First-principles data

r2SCAN + T-matrix and Boltzmann transport run on 3C-silicon carbide, Sn_C, zero net charge (remark: this method missed its lab check; may not be converged in the phonon mesh) finished: n_defect for a 10% reduction in κ_L at 300 K = 1.6e+18 cm^-3, n_defect for a 50% reduction in κ_L at 300 K = 4.2e+19 cm^-3